Q: What does r²SCAN give for tetragonal SrMg2Cu2 in I4/mmm, no. 139?
A: The absorption cross section per particle volume (C_abs/V) for a small sphere immersed in water, 400 to 700 nm is 29 μm²/μm³ and the absorption cross section per particle volume (C_abs/V) for a small sphere immersed in water, 700 to 1350 nm is 3.1 μm²/μm³.

Q: What does r²SCAN give for hexagonal SrRh6SbAs3 in P-6m2, no. 187?
A: The absorption cross section per particle volume (C_abs/V) for a small sphere immersed in water, 400 to 700 nm is 15 μm²/μm³ and the absorption cross section per particle volume (C_abs/V) for a small sphere immersed in water, 700 to 1350 nm is 4.8 μm²/μm³.

Q: What does r²SCAN give for LaPd9In2 in P4/mmm?
A: The absorption cross section per particle volume (C_abs/V) for a small sphere immersed in water, 400 to 700 nm is 16 μm²/μm³ and the absorption cross section per particle volume (C_abs/V) for a small sphere immersed in water, 700 to 1350 nm is 5.0 μm²/μm³.

Q: What does r²SCAN give for rhombohedral Sr2Mg2Ag15 in R-3m, no. 166?
A: The absorption cross section per particle volume (C_abs/V) for a small sphere immersed in water, 400 to 700 nm is 44 μm²/μm³ and the absorption cross section per particle volume (C_abs/V) for a small sphere immersed in water, 700 to 1350 nm is 1.5 μm²/μm³.

Q: What does r²SCAN give for Hf3Pt5 in P4/mmm?
A: The absorption cross section per particle volume (C_abs/V) for a small sphere immersed in water, 400 to 700 nm is 10 μm²/μm³ and the absorption cross section per particle volume (C_abs/V) for a small sphere immersed in water, 700 to 1350 nm is 9.3 μm²/μm³.

Q: What does r²SCAN give for orthorhombic NbWCo in Fddd, no. 70?
A: The absorption cross section per particle volume (C_abs/V) for a small sphere immersed in water, 400 to 700 nm is 9.8 μm²/μm³ and the absorption cross section per particle volume (C_abs/V) for a small sphere immersed in water, 700 to 1350 nm is 3.5 μm²/μm³.

Task: estimate the r²SCAN result for ScHfNi2Sn2 in P3m1.
Answer: absorption cross section per particle volume (C_abs/V) for a small sphere immersed in water, 400 to 700 nm 12 μm²/μm³ and absorption cross section per particle volume (C_abs/V) for a small sphere immersed in water, 700 to 1350 nm 4.3 μm²/μm³

Q: What does r²SCAN give for hexagonal Mo2Mn3Fe in P63/mmc, no. 194?
A: The absorption cross section per particle volume (C_abs/V) for a small sphere immersed in water, 400 to 700 nm is 8.2 μm²/μm³ and the absorption cross section per particle volume (C_abs/V) for a small sphere immersed in water, 700 to 1350 nm is 3.0 μm²/μm³.

Q: What does r²SCAN give for tetragonal Sr2Pd3AgSb4 in P-4m2, no. 115?
A: The absorption cross section per particle volume (C_abs/V) for a small sphere immersed in water, 400 to 700 nm is 27 μm²/μm³ and the absorption cross section per particle volume (C_abs/V) for a small sphere immersed in water, 700 to 1350 nm is 6.5 μm²/μm³.

Q: What does r²SCAN give for tetragonal ScIrGe in P4/nmm, no. 129?
A: The absorption cross section per particle volume (C_abs/V) for a small sphere immersed in water, 400 to 700 nm is 10 μm²/μm³ and the absorption cross section per particle volume (C_abs/V) for a small sphere immersed in water, 700 to 1350 nm is 6.5 μm²/μm³.

Q: What does r²SCAN give for tetragonal Co3RuAl4 in P4/mmm, no. 123?
A: The absorption cross section per particle volume (C_abs/V) for a small sphere immersed in water, 400 to 700 nm is 20 μm²/μm³ and the absorption cross section per particle volume (C_abs/V) for a small sphere immersed in water, 700 to 1350 nm is 6.8 μm²/μm³.

Task: estimate the r²SCAN result for MoMnPt2 in P4/mmm.
Answer: absorption cross section per particle volume (C_abs/V) for a small sphere immersed in water, 400 to 700 nm 8.1 μm²/μm³ and absorption cross section per particle volume (C_abs/V) for a small sphere immersed in water, 700 to 1350 nm 2.6 μm²/μm³